DFT results

With PBEsol, we obtain for ordered TiFeCoAl<sub>0.5</sub>Ga<sub>0.5</sub> [P-4m2] (in the Ti<sub>2</sub>Fe<sub>2</sub>Ir<sub>2</sub>AlGa lattice) a bulk elastic modulus of 134 GPa.